Calculated properties

Calculations on an O atom (bonded to 2 In and 1 Zn; 3.56 Å from the defect) at interstitial H (charge -1; as H on metal; nearest metals In at 1.8 Å, Ga at 1.8 Å, Zn at 2.8 Å, Ga at 3.0 Å and In at 3.1 Å) in amorphous In-Ga-Zn-O (In:Ga:Zn = 2:3:1) with r2SCAN (remark: such values missed their lab check; a learned potential made the glass; usually not the lowest form at this charge) yield a quadrupole coupling C_Q of ¹⁷O of 3.18 MHz and a field-gradient asymmetry η of 0.52.
With RPBE, we obtain for a Ru monomer on a pseudomorphic Ir monolayer supported on Ru(0001) (remark: the same calculation in r2SCAN+rVV10 missed its lab check on metal adatoms; functionals disagree on its spin; the added element's arrangement is assumed) an adsorption energy from the free atom (negative if bound) of -4.298 eV.
Calculations on GaN (P63mc) with S on 1.39% of the N sites (6.1×10²⁰ cm⁻³) (periodic array of neutral dopants, at the undoped r2SCAN lattice, no spin-orbit coupling) with TASK on r2SCAN geometries (remark: not checked against measurements) yield a Fermi level above the conduction band edge of 0.936 eV.
Calculations on a C atom (in C3H9Si; bonded to 3 H and Si; one of 3 alike) of the adsorbed product of the step SiMe3(NMe2) → SiMe3* + NMe2* on unpassivated silicon (100) in the p(2×2) tilted-dimer structure (adsorbed at a surface density of 0.85 × 10¹⁴ per cm²) with PBEsol ΔSCF on r2SCAN+rVV10 geometries (remark: its lab check passed, but had no case like this; the product may have lower forms) yield a core-level C 1s binding energy (from the vacuum level of the adsorbate-free surface, calibrated to one measured line) of 289.22 eV.
With B2GP-PLYP-D3(BJ)//ωB97X-D3(BJ), we obtain for the gas-phase ion-pair formation e⁻ + MeCp → C5H4⁻ (SMILES [C]1C=CC=C1) + CH3⁺ + e⁻ (parent molecule: methylcyclopentadienyl radical) (remark: not checked against measurements) a thermochemical threshold energy at 0 K of 12.46 eV.
With LC-ωPBE-D3(BJ)/SMD//B3LYP-D4, we obtain for the aqueous cleavage of the Si-Cl bond of SiCl3-Cl by HF (3 further explicit waters, etchant at 1 mol/L, associative path) (remark: this method missed its lab check) a Gibbs energy barrier at 25 °C (largest rise from the reactants or any minimum reached first) of 61.8 kJ/mol and a log10 of the Eyring rate per bond in s⁻¹ (25 °C, 1 mol/L of etchant) of 2.0.
Calculations on O on the N site in 2H-aluminum nitride (charge 0, spin 1/2, about Cs symmetry, nucleus: Al with 3 N at 1.86 to 1.87 Å and 1 O at 1.87 Å, 3.2 Å from the atom with the most spin) with HSE06 (remark: this charge is never the stable one; the isotropic part lacks core polarization) yield a principal ²⁷Al hyperfine value (smallest in size) of 16.0 MHz, a principal ²⁷Al hyperfine value (middle in size) of 16.4 MHz and a principal ²⁷Al hyperfine value (largest in size) of 20.9 MHz.
With r2SCAN+rVV10, we obtain for one Cl2 molecule on free-standing monolayer h-BN with a triangular nine-atom hole (six B and three N) whose 9 rim atoms each carry one H (remark: r2SCAN+rVV10 missed its lab check on the few such cases measured; the gas may also react with the sheet) an adsorption energy (in its physisorption well, negative if bound) of -0.380 eV.
With HSE06 (relaxed in HSE06), we obtain for O_i in amorphous InGaZnO₄ with a low mass density of 5.53 g/cm³ (peroxide-type site, coordination in charge state 0: O_a (Ga 1.87 Å, Zn 1.95 Å), O_b (Zn 1.96 Å, Zn 2.19 Å), Fermi level: CBM, reference: ½O₂) (remark: a learned potential made the glass; not checked against measurements, and a related check on crystals missed; one site in one model; the glass itself moved as HSE06 relaxed it) a formation energy (charge -1) of -0.10 eV and a formation energy (charge -2) of -1.03 eV.
With r2SCAN, we obtain for a Zn atom (bonded to 4 O; 2.54 Å from the defect) at interstitial H (charge +1; as a hydroxyl; nearest metals Zn at 2.3 Å, Zn at 2.4 Å, Zn at 2.4 Å, Zn at 2.5 Å and Zn at 2.9 Å) in amorphous In-Zn oxide (In:Zn = 1:5) (remark: not checked against measurements; a learned potential made the glass; includes a lasting rearrangement of the glass; without the cell's charged background, about 0.2 eV higher per unit of positive charge; with the core hole its sign may differ) an initial-state Zn 1s binding-energy shift (relative to its element's mean in the defect-free film) of 0.08 eV and an initial-state Zn 1s binding-energy shift (relative to the same atom without the defect) of -0.17 eV.
With RPBE on r2SCAN+rVV10 geometries, we obtain for one Cu atom on free-standing monolayer 1H-MoSe2 with one Mo vacancy (remark: the same calculation in r2SCAN+rVV10 missed its lab check) a binding energy (at its deepest site, against the free atom, positive if bound) of 3.91 eV, an energy relative to the free atom (at the transition state for passing through) of -3.81 eV, an energy relative to an adatom on the pristine sheet (at its deepest site) of -3.24 eV and an energy relative to an adatom on the pristine sheet (at the transition state for passing through) of -3.14 eV.
With PBEsol ΔSCF on r2SCAN+rVV10 geometries, we obtain for a P atom (in HP; bonded to H, and to 4 W of the surface) of reacted PH3 (split into HP (on W) and 2 × H (on W)) on bare (110)-oriented tungsten surface (adsorbed at a surface density of 0.88 × 10¹⁴ per cm²) (remark: its lab check passed, but had no case like this; other products may be lower) a core-level P 2p3/2 binding energy (from the Fermi level, calibrated to one measured line) of 129.34 eV.
Calculations on the etch step *Pt + *Br → PtBr(g) (the Pt is an adatom, and takes Br from the terrace) on Pt(111) with 0.9 Br per nm² on its terrace (1.07 nm² cell) with rev-vdW-DF2//r2SCAN+rVV10 (remark: not checked against measurements; another form of the site takes a further ligand with no barrier; its electronic state is in doubt) yield a reaction energy (to the adsorbed products, before desorption) of -0.40 eV.
With LAK, we obtain for Si on Zr's site in a stack of orthorhombic Hf0.5Zr0.5O2 between W(001) electrodes with 6.0 more O per nm² (in orthorhombic Hf₀.₅Zr₀.₅O₂, 3.5 Å from the outermost electrode plane at interface 1, site coordinated by 7 O, areal density 7.5×10¹³ cm⁻²) (remark: one site in one model; the defect moves or rebonds away from this site; includes a wider rearrangement of the stack; another form of the defect shifts it differently; only its sign was checked against measurements) a shift of the electron barrier (positive if the effective work function rises) of -0.32 eV.
With HSE06, we obtain for interstitial H atom in the vicinity of the a-HfO₂/a-InGaZn₄O₇ interface (amorphous InGaZn₄O₇ layer, 0.5 Å away from interface 2, bonded to 1 oxygen when the charge is +1 and to 2 zinc when it is -1) (remark: one site in one model; one charge is only metastable; the glass itself may hold the carrier; its depth differs with its charge; this method missed its lab check; includes rebonding) a mass-weighted displacement ΔQ between the charge states (+1/-1) of 14.3 amu^½ Å.
Calculations on cyclo[CH(Si)CHCHCHCH] adsorbed on Ni-terminated δ-Ni2Si(100) (axes b < a < c) with r2SCAN+rVV10//rev-vdW-DF2 (remark: the same calculation in rev-vdW-DF2 missed its lab check) yield a formation energy (against SiH4(g), CH4(g) and H2(g)) of 3.99 eV.